Computed values

orthorhombic potassium cadmium germanide (K$_2$CdGe) (No. 63) by r2SCAN -> density ρ 3.255 g/cm^3, mean nearest-neighbor separation 3.100 Å, lattice parameter along the a axis 10.52 Å, cell length b 8.157 Å, length of lattice vector c 6.261 Å, average distance from the Ge site to its 2 nearest neighbors 2.610 Å
Au2SnSb (Imma) by r2SCAN -> density ρ 11.39 g/cm^3, mean nearest-neighbor separation 2.846 Å, lattice parameter along the a axis 8.005 Å, cell length b 11.39 Å, length of lattice vector c 8.114 Å
HgCd5Se3Te3 (Pm) by HSE06 -> density ρ 5.950 g/cm^3, mean nearest-neighbor separation 2.718 Å, lattice parameter along the a axis 7.785 Å, cell length b 4.500 Å, length of lattice vector c 11.01 Å, cell angle beta (conventional cell) 90.06 deg
tetragonal intermetallic Ti$_4$Mg$_3$ (No. 139) by r2SCAN -> density ρ 3.276 g/cm^3, mean nearest-neighbor separation 2.831 Å, lattice parameter along the a axis 2.861 Å, length of lattice vector c 32.73 Å, average distance from the Mg site to its 12 nearest neighbors 3.097 Å
orthorhombic intermetallic Ti$_3$VMo$_4$Pd$_4$ (No. 38) by r2SCAN -> density ρ 9.112 g/cm^3, mean nearest-neighbor separation 2.623 Å
cubic lead hafnate by r2SCAN -> density ρ 10.31 g/cm^3, mean nearest-neighbor separation 2.230 Å, lattice parameter along the a axis 4.119 Å, average distance from the Hf site to its 6 nearest neighbors 2.059 Å
hexagonal thallium ytterbium selenide (TlYbSe$_2$) (No. 194) by HSE06 -> density ρ 7.895 g/cm^3, mean nearest-neighbor separation 2.949 Å, lattice parameter along the a axis 4.085 Å, length of lattice vector c 15.58 Å, average distance from the Tl site to its 6 nearest neighbors 3.324 Å
orthorhombic cadmium tin sulfide (CdSnS$_2$) (No. 47) by r2SCAN -> density ρ 5.458 g/cm^3, mean nearest-neighbor separation 2.768 Å, lattice parameter along the a axis 3.961 Å, cell length b 5.705 Å, length of lattice vector c 11.93 Å, average distance from the Cd site to its 6 nearest neighbors 2.773 Å